Calculated properties

We ran ωB97M-V//ωB97X-D3(BJ) on the gas-phase protolysis RuCp2 + HCl → RuCpCl + CpH (remark: this method missed its lab check on activation energies; the saddle lies below the separated products) and found that its H(TS) − H(separated reactants) at 298 K on the singlet (S = 0) surface is 156.3 kJ mol⁻¹.
We ran RPBE//rev-vdW-DF2 on SiHBr2(ads) → SiHBr(ads) + Br(ads) on Si-terminated tetragonal MoSi2(112) (remark: not checked against measurements) and found that its reaction energy with each species adsorbed separately is -0.34 eV.
When an In atom (bonded to 6 O; 3.93 Å from the defect) at an O vacancy (charge 0; the missing O was bonded to 4 In; nearest metals In at 1.6 Å, In at 2.0 Å, In at 2.2 Å, In at 2.6 Å and Ga at 3.7 Å) in a-In–Ga–Zn–O with cation ratio In:Ga:Zn = 4:1:1 is calculated with r²SCAN (remark: not checked against measurements; a learned potential made the glass; it may ionize in a larger cell; with the core hole its sign may differ), the In 1s binding energy shift in the initial-state approximation, relative to the In mean in the pristine film is -0.25 eV and the initial-state chemical shift of the In 1s XPS binding energy from the same atom's defect-free value is 0.00 eV.
When solid Ga(iPr-guan)3 (molecular crystal, space group P-1, Z = 2 in the primitive cell, hypothetical structure based on the In analogue) is calculated with rev-vdW-DF2, the mean Ga–N bond distance is 2.114 Å, the nearest H–H distance between neighbouring molecules is 2.19 Å, the closest approach of carbon and hydrogen atoms in different molecules is 2.84 Å and the nearest C–C distance between neighbouring molecules is 3.65 Å.
When an O atom (bonded to 3 In at 2.06 to 2.18 Å) (the higher in coupling of 2 such) in amorphous In-Zn oxide (In:Zn = 5:1) (defect-free, quenched sample 2) is calculated with r²SCAN (remark: such values missed their lab check; a learned potential made the glass), the electric quadrupole coupling constant C_Q of the O-17 nucleus is 4.94 MHz and the quadrupolar asymmetry parameter η_Q is 0.28.
When the reaction [C5H9O2]* + MoCl5 → Cl* + [C5H9O2]MoCl4 at a full inhibitor layer of pivalic acid (bound by tBuCOOH + NH2* → C5H9O2* + NH3; 3.4 per nm²) on amorphous Si3N4 with 4.3×10¹⁴ cm⁻² NH2 and 4.3×10¹⁴ cm⁻² NH (in-plane cell area 1.16 nm²) is calculated with r²SCAN+rVV10 (remark: not checked against measurements; from a constrained structure, not a true saddle; its edge-sharing tetrahedra may be unusually reactive; one patch of a glass that a learned potential made; the slab has a lower form), the E_TS relative to the separated reactants is 5.05 eV and the activation barrier from the adsorbed state is 5.58 eV.
We ran HSE on the N interstitial in HZO (HfZrO4) [Pc] (atomically ordered alloy, minimum-energy site along the migration pathway) (remark: a rival form or path lies close; not checked against measurements) and found that its relaxation volume ΔV_rel of the +3 charge state, Fermi energy at the valence band edge is 10.1 Å^3 and its relaxation volume for q = +3, E_F at the CBM is 15.4 Å^3.
When rock salt silver fluoride (r²SCAN geometry) is calculated with r²SCAN + Boltzmann transport with a constant relaxation time (remark: this method missed its lab check on Hall coefficients for a constant mean free path; its Fermi surface is small, so slight doping could change this greatly; it has a gap, or nearly one, in some functional, so may be no metal; the lattice has imaginary phonons at 295 K in one or more functionals), the ordinary Hall coefficient R_0 in the weak-field limit at 295 K (negative for electron-like carriers) is -728 ×10⁻¹⁰ m³/C.
We ran PBEsol on r²SCAN geometries on slip by 1/2[1-10] on the (111) plane in boron arsenide (BAs) [F-43m] (shuffle set, free-electron concentration of 10×10²⁰ cm⁻³) (remark: not checked against measurements) and found that its unstable SFE with out-of-plane relaxation only is 2527 mJ/m².
When a Rh-on-Al substitution in alpha-alumina [R-3c] (total spin moment of 1 μB in the -3 charge state and 0 μB in the -4 charge state) is calculated with HSE (remark: one charge is never the lowest (negative U); an unsure charge correction; such values missed their lab check), the relaxation energy in charge state -3, from the equilibrium geometry of charge state -4 is 1.71 eV, the Huang-Rhys parameter for charge state -3, from the relaxed geometry of charge state -4 is 56, the effective harmonic phonon energy of the q = -3 potential energy curve in the -3/-4 configuration coordinate diagram is 25 meV, the relaxation energy in charge state -4, from the equilibrium geometry of charge state -3 is 1.71 eV, the Huang-Rhys parameter for charge state -4, from the relaxed geometry of charge state -3 is 48 and the effective harmonic phonon energy of the q = -4 potential energy curve in the -3/-4 configuration coordinate diagram is 30 meV.
We ran harmonic transition-state theory on optB88-vdW//rev-vdW-DF2 on the reaction Ru(EtCp)2* → Ru(cyclo[C(CHCH3)CHCHCHCH])(EtCp)* + H* on Ru(0001) precovered with 0.6 (EtCp) per nm² (slab cell with a surface area of 1.59 nm²) (remark: the same calculation in rev-vdW-DF2 missed its lab check on clean surfaces' barriers; any barrier to entering the layer is left out; may be too fast, as any rise to the separated fragments isn't counted) and found that its log10 of the reactive sticking coefficient at 300 °C, neglecting site blocking by the layer is 0.0.
When an Y-on-Hf substitution in hafnon (hafnium silicate) is calculated with r²SCAN with HSE06 band edges + a polaron self-interaction correction (remark: such peaks were too low in GaN; this method missed its lab check on levels), the luminescence band maximum for radiative capture of an electron by the defect with charge 0 is 5.29 eV.
When gaseous XeF4⁺ (doublet, cation of: xenon tetrafluoride) is calculated with ωB97X-D3(BJ), the stockholder (Hirshfeld) charge on Xe is 1.26 e, the Hirshfeld net atomic charge on each fluorine is -0.07 e, the spin population (Hirshfeld) of the xenon atom is 0.34 and the Hirshfeld spin on each F is 0.17.
We ran RPBE//rev-vdW-DF2 on MoO(PhEt) adsorbed on Mo(321) (PhEt: ethylbenzene) (remark: the same calculation in rev-vdW-DF2 missed its lab check) and found that its ΔE_form (ref. Mo(s), CH4(g), H2O(g), H2(g)) is 6.65 eV.
When the Σ59 (553)[1-10] symmetric tilt grain boundary in rock-salt TaC is calculated with r²SCAN + Landauer transport (remark: this method missed its lab check on pure metals' clean boundaries; may not be converged), the ASR (area-specific resistance) is 1.25 fΩ m², the average reflection probability R is 58.6 % and the areal Landauer conductance is 0.4683 ×10¹⁵ S/m².
When the band of the antisymmetric P-H stretch of PH2 bonded to Si (one mode per cell) at the reacting site after the step PH3(g) → PH2* + H* (at an adatom and the nearest rest atom (bare Si and bare Si)) on clean Si(111)-2×2 with adatoms (1.5 nm² per periodic cell) is calculated with GGA-PBEsol (remark: the product may have lower forms), the mean bond distance of the stretching bonds is 1.438 Å.
We ran HSE on charge-compensated Gd-doped tetragonal ZrO2 (P42/nmc) with Gd on 6.25% of cation sites and vacancies on 1.56% of O sites (cell and ions relaxed to zero stress, single Zr30Gd2O63 SQS cell) (remark: not checked against measurements) and found that its one third of the trace of the optical dielectric tensor is 4.69.
When single Rh atom on suspended 1H-MoS2 monolayer with a 21.8° 5-7 tilt grain boundary having Mo-Mo bonds is calculated with rev-vdW-DF2 on r²SCAN+rVV10 geometries (remark: not checked against measurements; leaving the opening costs more), the energy barrier for passing through the monolayer from the landing site is 1.46 eV.
We ran r²SCAN-D4/SMD//B3LYP-D4 on the aqueous cleavage of the Sn-O bond of Sn(OH)3-OGa(OH)2(H2O) (a cluster model of an oxide of In, Ga, Zn or Sn, such as IGZO or ITO) by water (3 further explicit waters, in pure water, hydrolysis) (remark: this method missed its lab check; the change with temperature is unreliable; the metal has fewer neighbors than in many solids, so may react far more easily than its film; the metal may hold too few waters; ωB97M-V's barriers on metals are below measured ones; forms with a further bridge, which can be much lower, were left out) and found that its decadic logarithm of the Eyring–Polanyi rate per bond in s⁻¹ at 80 °C in neat water is 6.3 and its decadic logarithm of the Eyring–Polanyi rate per bond in s⁻¹ at 160 °C in neat water is 7.4.
When the Ni interstitial in monoclinic hafnium oxide [P21/c] (charge -1, spin 1/2, about C1 symmetry, nucleus: Ni with 3 O at 1.94 to 2.14 Å and 5 Hf at 2.56 to 2.71 Å, part of the defect and with the most spin) is calculated with PBEsol on HSE06 geometries (remark: transition-metal guests' couplings missed their lab check; this charge is never the stable one; much of the isotropic part may be the PAW potential's error; the orbital term is left out, and may be large), the isotropic component of the nickel-61 hyperfine tensor is -242 MHz.
We ran ωB97M-V/SMD//B3LYP-D4 on the first transition state in the aqueous cleavage of the Si-Ge bond of SiH2(OH)-Ge(GeH3)3 (a cluster model of SiGe) by OH⁻ (3 further explicit waters, etchant at 1 mol/L, associative path; at this point: Si-O forms) and found that its Si–Ge(leaving group) Wiberg bond index is 0.92, its q_IAO(central Si) is 0.93 e, its partial charge on the leaving germanium from intrinsic atomic orbital analysis is -0.18 e and its Wiberg bond order of the Si–O bond being formed is 0.11.
When a Zn atom (neighbours O at 2.04, 2.09, 2.11, 2.12 and 2.17 Å; H at 1.75 Å; nearest metal In at 3.00 Å; 1.75 Å from the defect) at interstitial H (charge 0; as H on metal; nearest metals Zn at 1.7 Å, Zn at 2.3 Å, In at 2.7 Å, Ga at 2.7 Å and Zn at 3.0 Å) in a-In–Ga–Zn–O with cation ratio In:Ga:Zn = 1:1:2 is calculated with r²SCAN (remark: a learned potential made the glass; this form is never the stable one in HSE06), the local s spin magnetization inside the PAW sphere is -0.007 electrons, the n_p↑ − n_p↓ within the atomic PAW sphere is 0.009 electrons and the d component of the site-projected spin magnetisation (PAW sphere) is 0.062 electrons.
When the surface reaction Ti(N(CH3)2)(NH)(ads) → Ti(NH)(ads) + N(CH3)2(ads) on TiN(100) with mixed N/Ti termination is calculated with RPBE//rev-vdW-DF2 (remark: an earlier saddle may be higher), the reaction barrier measured from the adsorbed reactant is 1.60 eV.
We ran PBE0-D3(BJ)//ωB97X-D3(BJ) on the gas-phase dissociative electron attachment e⁻ + ZrCp2Me2 → ZrCpMe2 + Cp⁻ (remark: not checked against measurements) and found that its 0 K thermochemical threshold energy is 2.49 eV.